Within ωB97M-V/SMD//B3LYP-D4, the fourth transition state in the aqueous cleavage of the Si-O bond of Si(OSiH3)(OH)2-OSiH3 (a cluster model of SiO2) by water (helped by acetic acid) (3 further explicit waters, etchant at 1 mol/L, associative path; at this point: Si-O breaks) is found to have a Si–O(leaving group) Wiberg bond index of 0.20, a net atomic charge of the silicon centre from intrinsic atomic orbitals of 1.91 e and an intrinsic atomic orbital (IAO) charge of the departing oxygen of -0.87 e.
Within B2GP-PLYP-D3(BJ)//ωB97X-D3(BJ), the gas-phase ion-pair formation e⁻ + 4-NCC6H4NH2 → C6H6N⁺ (SMILES Nc1cc[c]cc1) + CN⁻ + e⁻ (parent molecule: 4-aminobenzonitrile) (remark: not checked against measurements) is found to have a thermochemical threshold at 0 K of 9.79 eV.
The (Hf_Al + V_Al) complex in wurtzite aluminum nitride [P63mc] (lowest-energy structure on the migration pathway) was studied in r2SCAN (remark: a rival form or path lies close; not checked against measurements), where its V_rel (q = -2, E_F = VBM) equals 9.9 Å^3 and its ΔV_rel (q = -2, E_F = E_C) equals -3.6 Å^3.
Within r2SCAN, Pb3Au [I-42m] (relaxed using the r2SCAN functional) is found to have an average carrier speed at the Fermi level of 6.37 ×10⁵ m/s.
Within scalar-relativistic MP2, a two-atom system of uncharged Mo and Tl in free space (most stable electronic state found, E = 0 for the dissociated atoms) (remark: not checked against measurements; lacks spin-orbit coupling, which matters here) is found to have a potential energy of interaction with the atoms 1.8 Å apart of 11.33 eV, a potential energy of interaction with the atoms 2 Å apart of 4.659 eV, a potential energy of interaction with the atoms 2.2 Å apart of 1.552 eV, a potential energy of interaction with the atoms 2.4 Å apart of 0.194 eV and a potential energy of interaction with the atoms 2.6 Å apart of -0.571 eV.
Si (Fd-3m) with Te on 3.12% of the Si sites (1.5×10²¹ cm⁻³) (periodic array of neutral dopants, at the undoped r2SCAN lattice, no spin-orbit coupling) was studied in HSE06 on r²SCAN geometries (remark: this method missed its lab check), where its rigid-band electron optical effective mass of the undoped host at equal carrier density equals 0.360 m_0 and its unscreened plasma frequency ħω_p (rigid-band model of the undoped host, same electron density) equals 3.44 eV.
Within LAK on r²SCAN geometries, an H atom (neighbours Zn at 1.68 Å (which has 4 O), In at 1.79 Å (4 O); nearest O at 2.44 and 2.51 Å) at interstitial H (charge -1; as H on metal; nearest metals Zn at 1.7 Å, In at 1.8 Å, Zn at 2.7 Å, Zn at 2.8 Å and Zn at 2.8 Å) in amorphous ternary oxide containing indium and zinc in a mole ratio of 1 to 1 (remark: such values missed their lab check, which had only other elements; a learned potential made the glass; usually not the lowest form at this charge) is found to have a C_Q (e²qQ/h) of ²H of 0.096 MHz and an electric field gradient asymmetry parameter of 0.08.
Within HISS + transition-state theory with r²SCAN prefactors, H_i in a-In2O3 (number of atoms: 180, sample index: 2) (remark: a learned potential made the glass; the activation energy is too high, to judge by measurements) is found to have an activation energy of the defect's diffusivity at charge +1, 100 to 400 °C of 1.24 eV and a log₁₀(D₀ / cm² s⁻¹) for charge state +1, 100–400 °C of -1.8.
Within r²SCAN+rVV10, B-doped wurtzite AlN with B on 20.8% of cation sites (stress-free, single Al38B10N48 special quasirandom structure, collective polarization reversal through the hexagonal-BN-like intermediate) is found to have a V/N_cation at the transition state of 18.67 Å^3, a ratio of lattice constants c/a at the transition state of 1.447 and a computed bandgap energy (at the transition state) of 3.76 eV.
Within rev-vdW-DF2, CH3 substituting for N in freestanding monolayer h-BN (remark: one charge is never the lowest in HSE06 (negative U); such values missed their lab check) is found to have a (1+/2+) double donor level above the valence band of -1.85 eV, a (+2/+1) transition level referenced to vacuum of -7.82 eV, a (2-/1-) double acceptor level above the valence band of 4.31 eV and a (-1/-2) transition level referenced to vacuum of -1.66 eV.
Within HISS, interstitial H in amorphous In-Ga-Zn oxide (In:Ga:Zn = 4:1:1) (174-atom sample no. 5) (remark: a learned potential made the glass; the activation energy is too high, to judge by measurements) is found to have a migration energy for long-range transport measured from the global-minimum site, charge state +1 of 1.39 eV.
The (O_N + V_N) complex in sinoite (disilicon dinitride oxide) (charge -1, spin 1/2, about C1 symmetry, nucleus: Si with 1 O at 1.68 Å, 2 N at 1.76 to 1.80 Å and 1 Si at 2.36 Å, 2.36 Å from the atom with the most spin) was studied in r²SCAN on HSE06 geometries (remark: the isotropic part lacks core polarization), where its isotropic hyperfine constant a(²⁹Si) equals -142 MHz and its axial spin-dipolar term b of the ²⁹Si A-tensor (A∥ = a_iso + 2b) equals -18.0 MHz.
the gas-phase dissociation ZnMeCl⁻ → ZnCl⁻ + CH3 was studied in ωB97M-V//ωB97X-D3(BJ) (remark: not checked against measurements), where its E_diss at 0 K equals 1.22 eV.
Within HSE06, amorphous indium zinc oxide (In:Zn = 5:1 in atomic ratio) with interstitial hydrogen (174-atom supercell, sample 6, E_F at the CBM, referenced to ½H2) (remark: a learned potential made the glass; not checked against measurements) is found to have a site-minimum formation energy, charge +1 of -1.63 eV and a formation energy at the most stable site in charge state -1 (hydride only at charge -1) of 0.98 eV.
Within DLPNO-CCSD(T)/CBS//B3LYP-D4 plus ωB97M-V/SMD solvation, aqueous-phase Ge–H bond breaking induced by OH⁻ in the Ge(SiH3)F2–H cluster representing SiGe (plus 3 explicit H2O, etchant conc. 1 M, proceeding associatively) (remark: this method missed its lab check; rough, as its top isn't a saddle; ωB97M-V's barriers for Ge and SiGe are far above those from measured etch rates) is found to have a Gibbs energy of activation at 25 °C taken as the largest increase from the reactants or any preceding minimum of 133.7 kJ mol⁻¹ and a base-10 logarithm of the per-bond Eyring rate in s⁻¹ at 25 °C and an etchant concentration of 1 mol L⁻¹ of -10.6.
a freestanding HfO2 membrane with (001) faces and 6 cation layers, derived from the monoclinic P21/c polymorph (2×1 cell, bare, doped with 2 Gd for Hf and 1 O vacancy per 53 Å² cell, dopants in the second cation layer) was studied in one-shot HSE06 on r²SCAN+rVV10 orbitals and geometries (remark: not checked against measurements; includes a move of the O vacancy to the surface), where its ΔE_sol (host + bixbyite Gd2O3 → doped host + monoclinic HfO2) equals 0.331 eV per Gd.
Within scalar-relativistic r²SCAN, an isolated pair of neutral Fe and Ta atoms (lowest electronic state found) is found to have an energy difference ΔE between the second-lowest and lowest electronic configurations found at a separation of 0.9 Å of 0.62 eV, an energy difference ΔE between the second-lowest and lowest electronic configurations found at a separation of 1 Å of 0.50 eV, an energy difference ΔE between the second-lowest and lowest electronic configurations found at a separation of 1.1 Å of 0.33 eV, an energy difference ΔE between the second-lowest and lowest electronic configurations found at a separation of 1.2 Å of 0.11 eV, an energy difference ΔE between the second-lowest and lowest electronic configurations found at a separation of 1.3 Å of 0.13 eV and an energy difference ΔE between the second-lowest and lowest electronic configurations found at a separation of 1.4 Å of 0.36 eV.
Within PBE0-D3(BJ)//ωB97X-D3(BJ), the gas-phase dissociative ionization e⁻ + ZrH3Cl → ZrH3⁺ + Cl + 2 e⁻ (remark: not checked against measurements) is found to have a thermochemical threshold at 0 K of 12.69 eV.
the Si–Cl cleavage step in the wet etching of SiO2 containing residual Cl by aqueous OH⁻ (cluster model Si(OSiH3)3-Cl) (direct reaction in 1 M etchant without forming an adduct, 3 extra explicit solvent waters) was studied in r²SCAN-D4/SMD//B3LYP-D4 (remark: this method missed its lab check; the change with temperature is unreliable), where its base-10 logarithm of the per-bond Eyring rate in s⁻¹ at 80 °C and an etchant concentration of 1 mol L⁻¹ equals 4.4.
Within HSE06-D3(BJ)//r²SCAN+rVV10 with a CCSD(T) cluster correction, the etch step (*O)(*Si)(*SiH)SiF + HF(g) + H2O(g) → (*Si)(*SiH)SiF2···*OH + H2O(g) (HF adding across the Si-O back bond, with H2O as the proton's relay; O inserted in one of its back bonds) on silicon (100) surface in the 2×1 reconstruction with one hydrogen atom at each end of every dimer (supercell cross-section 1.18 nm²) (remark: r2SCAN+rVV10 missed its lab check on barriers; a better way to the gas may need less) is found to have an effective activation energy E_a,eff (largest rise from any state to any subsequent state, desorption included) of 1.36 eV.
Within PBEsol, the B step edge (close-packed, triangular microfacet) on the (111) face of CoSi2 (cobalt disilicide) (fluorite structure, unreconstructed, terrace ending in a whole Si-Co-Si layer, one layer high, from the vicinal (331) surface with terraces 7.6 Å wide, lowest-energy edge termination in PBEsol at midway chemical potentials, whose least coordinated atom is Co with 6 neighbours, stoichiometric, for the Si atom with 6 neighbours within 2.76 Å) is found to have an atomic shift from the bulk-truncated position perpendicular to the vicinal plane (positive toward the vacuum) of -0.14 Å and an average bond length change relative to bulk of -2.0 %.
the reactant complex of the gas-phase ligand exchange MoCp(CO)2(NO) + AlH3 → MoH(CO)2(NO) + AlH2Cp (singlet) was studied in ωB97X-D3(BJ), where its length of the Mo–C bond that is cleaved in the reaction equals 2.33 Å, its Mayer bond order (MBO) of the Mo–C bond cleaved during the reaction equals 1.92, its length of the Al–H bond that is cleaved in the reaction equals 1.61 Å, its Mayer bond order (MBO) of the Al–H bond cleaved during the reaction equals 0.94, its r_Mo–H (bond formed during the reaction) equals 3.88 Å and its Mayer bond order (MBO) of the Mo–H bond created during the reaction equals 0.02.
Within optB88-vdW//rev-vdW-DF2, the reaction HCO* → CO* + H* on Ru/Si-terminated CsCl-type RuSi(110) (remark: the same calculation in rev-vdW-DF2 missed its lab check; the saddle is mainly another motion than the bond's breaking) is found to have an activation energy from the adsorbed reactant of 0.40 eV.
Within ωB97X-D3(BJ), gaseous AlCl2(SH)⁻ (doublet, anion of: dichloro(sulfanyl)aluminium) is found to have a zero-point energy E_ZP of 0.324 eV, a lowest harmonic frequency of 92 cm-1 and a highest normal-mode frequency (harmonic) of 2748 cm-1.
the CsCl-type NiAl Σ3 (112)[1-10] symmetric tilt boundary with Ru replacing Ni (solute concentration per unit boundary area: 1.24 nm⁻²) was studied in RPBE (remark: not checked against measurements), where its segregation energy relative to the equivalent site in bulk NiAl (negative if bound), most stable site equals -0.11 eV.
the gas-phase dissociative ionization e⁻ + HfCl2(OEt) → HfCl(OEt) + Cl⁺ + 2 e⁻ was studied in CCSD(T)//ωB97X-D3(BJ) (remark: not checked against measurements; the spin-orbit correction may lower a closed shell slightly too much), where its thermochemical threshold at 0 K equals 17.88 eV.
the gas-phase dissociative electron attachment e⁻ + FeCpEt(CO) → FeEt(CO)⁻ + Cp was studied in r²SCAN-D4//ωB97X-D3(BJ) (remark: not checked against measurements; the double hybrid and the other functionals disagree; a ground state's spin is unsure), where its thermochemical threshold at 0 K equals 2.58 eV.
Within B2GP-PLYP-D3(BJ)//ωB97X-D3(BJ), the gas-phase dissociation 2-C4F6 → CF3CCCF2 + F (parent molecule: hexafluoro-2-butyne) (remark: not checked against measurements) is found to have a ΔE_diss(0 K) of 4.88 eV.
Within a mean-field microkinetic model on RPBE//rev-vdW-DF2 (worse than guessing on published processes), plasma-free ALD of Rh metal on Rh(111) by successive pulses of Rh(CH2CHCH2)(CO)2, O2 and CH3OH (doses: 10 Pa for 2 s then 100 Pa for 10 s then 100 Pa for 10 s, with 5 s purges) (remark: this model missed its lab check; the model has no sink for the precursor's carbon, so any that stays limits growth; no growth of Rh, with solid C favoured; that may be false, as this functional puts deposition too far uphill) is found to have a net Rh deposition per ALD cycle at 100 °C of 0.00 atoms/nm².
Within r2SCAN, near-interfacial oxygen vacancy in the Al2O3/GaN(0001) system (N-face (000-1) GaN/a-Al2O3 interface 2, site 2.9 Å into the Al2O3, bonded to 3 Al) (remark: one site in one model; a metastable level in HSE06; the same calculation in HSE06 missed its lab check) is found to have an ε(+1/0) − E_VBM, GaN of 0.84 eV.
A Ga atom (with a share of the trapped electrons; neighbours O at 1.92, 1.93 and 1.94 Å; nearest metal Zn at 2.46 Å; 1.74 Å from the defect) at an O vacancy (charge 0; the missing O was bonded to 1 In, 1 Ga and 1 Zn; nearest metals Zn at 1.5 Å, Ga at 1.7 Å, In at 2.7 Å, Zn at 3.2 Å and Zn at 3.4 Å) in amorphous In-Ga-Zn oxide (In:Ga:Zn = 5:1:6) was studied in HSE06 ΔSCF on r²SCAN geometries (remark: not checked against measurements; a learned potential made the glass; it may ionize in a larger cell), where its Ga 2p XPS binding energy shift vs. the mean over Ga atoms in the defect-free film equals -1.03 eV.
Within r²SCAN with HSE06 band edges, B on Dy's site in Dy2O3 [Ia-3] (on the 8a site with 6 O neighbours at a mean 2.28 Å, with chemical potentials relative to the elements of 0 eV for B and 0 eV for Dy) (remark: the guest's 4f shell is frozen; not checked against measurements) is found to have a defect formation energy at the valence band maximum (q = +3) of 2.95 eV, a defect formation energy at the valence band maximum (q = 0) of 5.34 eV, a defect formation energy at the valence band maximum (q = -1) of 10.42 eV, a defect formation energy at the valence band maximum (q = -2) of 16.07 eV and a defect formation energy E^f for a mid-gap Fermi level of 5.34 eV.